Simulation summary

Task: estimate the r²SCAN+rVV10 result for an Al atom (bonded to 2 C and Cl, and to O of the surface) of intact adsorbed AlMe2Cl on TiN(111) covered by 2/3 ML O + 1/3 ML OH, both on the N sites that continue the bulk lattice (at a coverage of 1.08/nm²) (remark: an idealized termination).
Answer: r(Al-C) 1.97 Å, r(Al-Cl) 2.22 Å, Al–O bond length to the surface 1.87 Å and height along the surface normal, measured from the adsorbate-free slab's topmost heavy atom 1.9 Å

Q: What does r²SCAN+rVV10 give for an Al atom (in CH3Al; bonded to C, and to O and 2 Ru of the surface) of reacted AlHMe2 (split into CH4Al (on O and Ru) and CH3 (on Ru)) on 0.25 ML O(hcp)/Ru(0001)-(2×2) (at a coverage of 0.99/nm²) (remark: other products may be lower)?
A: The r(Al-C) is 1.93 Å, the Al–O bond length to the surface is 1.84 Å, the length of the shortest bond from aluminum to surface ruthenium is 2.49 Å, the longest adsorbate–surface Al–Ru bond is 2.61 Å and the height along the surface normal, measured from the adsorbate-free slab's topmost heavy atom is 0.9 Å.

Q: What does r²SCAN+rVV10 give for an Al atom (bonded to 3 C, and to O of the surface) of intact adsorbed AlEt3 on a-HfO2 with OH coverage of 6.7 nm⁻² (at a coverage of 0.84/nm²) (remark: one small patch, and a learned potential made the glass)?
A: The r(Al-C) is 2.00 Å, the Al–O bond length to the surface is 1.89 Å and the height along the surface normal, measured from the adsorbate-free slab's topmost heavy atom is 0.3 Å.

Task: estimate the r²SCAN+rVV10 result for an Al atom (bonded to 2 C and Cl, and to O of the surface) of intact adsorbed AlMe2Cl on trimethylsilylated α-cristobalite SiO2(101) (2.4 OSiMe3/nm², 2.4 OH/nm²) (at a coverage of 0.61/nm²) (remark: one of several forms of this termination).
Answer: r(Al-C) 1.96 Å, r(Al-Cl) 2.16 Å, Al–O bond length to the surface 1.96 Å and height along the surface normal, measured from the adsorbate-free slab's topmost heavy atom -1.7 Å

Q: What does r²SCAN+rVV10 give for an Al atom (in CH3AlCl; bonded to C and Cl, and to 3 O of the surface) of the adsorbed product of the step O-H* + AlMe2Cl → O-AlMeCl* + CH4 on hydroxylated α-Al2O3(0001), with 15.3 bridging OH per nm² (coverage 0.73 per nm²) (remark: the product may have lower forms)?
A: The r(Al-C) is 2.00 Å, the r(Al-Cl) is 2.38 Å, the length of the shortest bond from aluminum to surface oxygen is 1.74 Å, the longest adsorbate–surface Al–O bond is 2.06 Å and the height along the surface normal, measured from the adsorbate-free slab's topmost heavy atom is 1.0 Å.